DFT results

formula & symmetry & method & result & experiment \\
\hline
monoclinic Al$_{2}$Lu$_{4}$O$_{9}$ & P2$_{1}$/c, no. 14 & r2SCAN & density ρ 7.70 g cm⁻³; decomposition energy ΔE$_{d}$ (compound minus competing phases) 41 meV/atom; cohesive energy per atom 7.00 eV atom⁻¹ & - \\
tetragonal Be$_{2}$CuGaTe$_{4}$ & I$\bar{4}$2m, no. 121 & r²SCAN+rVV10 & density ρ 5.58 g cm⁻³; decomposition energy ΔE$_{d}$ (compound minus competing phases) 18 meV/atom; cohesive energy per atom 3.49 eV atom⁻¹ & - \\
tetragonal Be$_{3}$Pd$_{2}$Rh & P4/mmm, no. 123 & r2SCAN & density ρ 8.69 g cm⁻³; decomposition energy ΔE$_{d}$ (compound minus competing phases) -1 meV/atom; cohesive energy per atom 4.83 eV atom⁻¹; D(E$_{F}$) 0.13 per eV per atom & - \\
orthorhombic CaGa$_{2}$S$_{4}$ & Cccm, no. 66 & r2SCAN & density ρ 3.29 g cm⁻³; decomposition energy ΔE$_{d}$ (compound minus competing phases) 19 meV/atom; cohesive energy per atom 4.08 eV atom⁻¹ & - \\
orthorhombic CdInSbTe & Pmn2$_{1}$, no. 31 & r²SCAN+rVV10 & density ρ 5.71 g cm⁻³; decomposition energy ΔE$_{d}$ (compound minus competing phases) 15 meV/atom; cohesive energy per atom 2.66 eV atom⁻¹ & - \\
monoclinic ordered CuBSe$_{0.5}$S$_{1.5}$ & C2, no. 5 & r²SCAN+rVV10 & density ρ 4.61 g cm⁻³; decomposition energy ΔE$_{d}$ (compound minus competing phases) 17 meV/atom; cohesive energy per atom 4.49 eV atom⁻¹ & - \\
Y3Rh4Hg & R-3m & r2SCAN & density ρ 9.65 g cm⁻³; decomposition energy ΔE$_{d}$ (compound minus competing phases) 33 meV/atom; cohesive energy per atom 5.05 eV atom⁻¹; D(E$_{F}$) 0.28 per eV per atom & - \\
cubic Ag$_{2}$CaIn & Fm$\bar{3}$m, no. 225 & r2SCAN & density ρ 7.17 g cm⁻³; decomposition energy ΔE$_{d}$ (compound minus competing phases) 30 meV/atom; cohesive energy per atom 2.87 eV atom⁻¹; D(E$_{F}$) 0.40 per eV per atom & - \\
tetragonal AgInTe$_{4}$Zn$_{2}$ & I$\bar{4}$2m, no. 121 & r2SCAN & density ρ 5.74 g cm⁻³; decomposition energy ΔE$_{d}$ (compound minus competing phases) 11 meV/atom; cohesive energy per atom 2.62 eV atom⁻¹ & - \\
orthorhombic PdSe$_{2}$ & - & r²SCAN+rVV10 & density ρ 6.67 g cm⁻³; decomposition energy ΔE$_{d}$ (compound minus competing phases) 8 meV/atom; cohesive energy per atom 3.58 eV atom⁻¹; D(E$_{F}$) 0.04 per eV per atom & density 6.77 g/cm³ (distorted pyrite-type orthorhombic) \\
Tm2MoO6 & C2/c & HSE06 & density ρ 8.00 g cm⁻³; decomposition energy ΔE$_{d}$ (compound minus competing phases) -13 meV/atom & - \\
triclinic Hf$_{15}$O$_{32}$Si & P1, no. 1 & r2SCAN & density ρ 9.74 g cm⁻³; decomposition energy ΔE$_{d}$ (compound minus competing phases) 52 meV/atom; cohesive energy per atom 7.69 eV atom⁻¹ & - \\
hexagonal CuHf$_{5}$Sb$_{3}$ & P6$_{3}$/mcm, no. 193 & r2SCAN & density ρ 12.16 g cm⁻³; decomposition energy ΔE$_{d}$ (compound minus competing phases) -22 meV/atom; cohesive energy per atom 5.36 eV atom⁻¹; D(E$_{F}$) 0.42 per eV per atom & - \\
tetragonal AlCuMg$_{2}$Se$_{4}$ & I$\bar{4}$2m, no. 121 & r²SCAN+rVV10 & density ρ 4.00 g cm⁻³; decomposition energy ΔE$_{d}$ (compound minus competing phases) 26 meV/atom; cohesive energy per atom 3.86 eV atom⁻¹ & - \\
trigonal CaF$_{6}$Mg$_{2}$ & P$\bar{3}$1m, no. 162 & r2SCAN & density ρ 3.00 g cm⁻³; decomposition energy ΔE$_{d}$ (compound minus competing phases) 25 meV/atom; cohesive energy per atom 5.14 eV atom⁻¹ & - \\
La2CoGaO6 & R-3 & r²SCAN+rVV10 & density ρ 7.42 g cm⁻³; decomposition energy ΔE$_{d}$ (compound minus competing phases) -10 meV/atom; cohesive energy per atom 6.20 eV atom⁻¹ & - \\
tetragonal MgZr$_{8}$ & I4/mmm, no. 139 & r2SCAN & density ρ 6.01 g cm⁻³; decomposition energy ΔE$_{d}$ (compound minus competing phases) 58 meV/atom; cohesive energy per atom 5.20 eV atom⁻¹; D(E$_{F}$) 0.99 per eV per atom & - \\
tetragonal ordered Sr$_{0.75}$Ca$_{0.25}$O & I4/mmm, no. 139 & r2SCAN & density ρ 4.66 g cm⁻³; decomposition energy ΔE$_{d}$ (compound minus competing phases) 28 meV/atom; cohesive energy per atom 5.35 eV atom⁻¹ & - \\
tetragonal AlPu$_{2}$Si$_{2}$ & P4/mbm, no. 127 & r2SCAN & density ρ 9.29 g cm⁻³; decomposition energy ΔE$_{d}$ (compound minus competing phases) 0 meV/atom; cohesive energy per atom 4.48 eV atom⁻¹; D(E$_{F}$) 0.72 per eV per atom & - \\
orthorhombic AgY$_{3}$ & Pnma, no. 62 & r2SCAN & density ρ 5.34 g cm⁻³; decomposition energy ΔE$_{d}$ (compound minus competing phases) 33 meV/atom; cohesive energy per atom 3.94 eV atom⁻¹; D(E$_{F}$) 0.64 per eV per atom & - \\
tetragonal OSb$_{2}$Te$_{2}$ & P4/nmm, no. 129 & HSE06+D3 & density ρ 6.96 g cm⁻³; decomposition energy ΔE$_{d}$ (compound minus competing phases) 194 meV/atom & - \\
Sr3(BO3)P & P63/mmc & r²SCAN+rVV10 & density ρ 3.88 g cm⁻³; decomposition energy ΔE$_{d}$ (compound minus competing phases) -41 meV/atom; cohesive energy per atom 5.64 eV atom⁻¹ & - \\
tetragonal AgGaMg$_{2}$S$_{4}$ & I$\bar{4}$2m, no. 121 & r²SCAN+rVV10 & density ρ 3.36 g cm⁻³; decomposition energy ΔE$_{d}$ (compound minus competing phases) 27 meV/atom; cohesive energy per atom 3.90 eV atom⁻¹ & - \\
orthorhombic Ge$_{2}$Nd$_{3}$Rh$_{2}$ & Pbcm, no. 57 & r2SCAN & density ρ 8.42 g cm⁻³; decomposition energy ΔE$_{d}$ (compound minus competing phases) 4 meV/atom; D(E$_{F}$) 0.65 per eV per atom & - \\
rhombohedral Hf$_{2}$N$_{2}$Zr & R$\bar{3}$m, no. 166 & r2SCAN & density ρ 11.24 g cm⁻³; decomposition energy ΔE$_{d}$ (compound minus competing phases) -3 meV/atom; cohesive energy per atom 7.21 eV atom⁻¹; D(E$_{F}$) 0.27 per eV per atom & - \\
SrRh6Si4 & P-6m2 & r2SCAN & density ρ 8.39 g cm⁻³; decomposition energy ΔE$_{d}$ (compound minus competing phases) -4 meV/atom; cohesive energy per atom 5.74 eV atom⁻¹; D(E$_{F}$) 0.31 per eV per atom & - \\
orthorhombic GeHfTi$_{2}$ & Cmcm, no. 63 & r2SCAN & density ρ 8.08 g cm⁻³; decomposition energy ΔE$_{d}$ (compound minus competing phases) 55 meV/atom; cohesive energy per atom 5.41 eV atom⁻¹; D(E$_{F}$) 0.85 per eV per atom & - \\
orthorhombic Ga$_{3}$Mn$_{5}$ & Cmmm, no. 65 & r2SCAN & density ρ 7.10 g cm⁻³; decomposition energy ΔE$_{d}$ (compound minus competing phases) 25 meV/atom; cohesive energy per atom 3.26 eV atom⁻¹; D(E$_{F}$) 0.58 per eV per atom & - \\
tetragonal LuMgPb & I4/mmm, no. 139 & r2SCAN & density ρ 8.94 g cm⁻³; decomposition energy ΔE$_{d}$ (compound minus competing phases) -56 meV/atom; cohesive energy per atom 3.39 eV atom⁻¹; D(E$_{F}$) 0.28 per eV per atom & - \\
rhombohedral CaIn$_{5}$O$_{8}$ & R$\bar{3}$m, no. 166 & r2SCAN & density ρ 6.26 g cm⁻³; decomposition energy ΔE$_{d}$ (compound minus competing phases) 73 meV/atom; cohesive energy per atom 4.57 eV atom⁻¹; D(E$_{F}$) 0.08 per eV per atom & - \\
rhombohedral Cd$_{2}$La$_{2}$Pd$_{15}$ & R$\bar{3}$m, no. 166 & r2SCAN & density ρ 10.44 g cm⁻³; decomposition energy ΔE$_{d}$ (compound minus competing phases) 51 meV/atom; cohesive energy per atom 4.21 eV atom⁻¹; D(E$_{F}$) 0.76 per eV per atom & - \\
monoclinic N$_{3}$SrTc & C2/c, no. 15 & r2SCAN & density ρ 4.56 g cm⁻³; decomposition energy ΔE$_{d}$ (compound minus competing phases) 85 meV/atom; cohesive energy per atom 5.01 eV atom⁻¹ & - \\